First-principles data

Formula; Case; Method; Remark; Result
amorphous Al2O3 film on a β-Ga2O3(-201) substrate; "O atom (bonded to 1 Al at 1.78 Å and 2 Ga at 1.85 to 2.02 Å; 1.9 Å from the defect's centre; 0.7 Å into the amorphous Al2O3 from the interface) at an O vacancy (charge +2; 0.8 Å into the β-Ga2O3 from the interface) in a stack"; PBEsol ΔSCF on HSE06 geometries; "atoms' shifts narrowly missed their lab check; one small model of the interface; the glass has partly ordered; includes a wider rearrangement of the stack"; "defect-induced shift in the O 1s binding energy of the same atom 0.54 eV; initial-state component of the O 1s CLS vs. the same atom in the defect-free cell 0.65 eV; final-state (screening) contribution to the O 1s binding energy shift relative to the same atom in the defect-free structure -0.11 eV"
zircon-type ZrSiO4; N–vacancy complex (N(O)–v(O)), charge +3, atom: O with 1 N at 1.56 Å, 1 Si at 1.72 Å and 1 Zr at 2.18 Å, 1.6 Å from the defect; HSE06 ΔSCF on r2SCAN geometries; such values missed their lab check; O 1s binding energy shift with respect to the pristine bulk 3.01 eV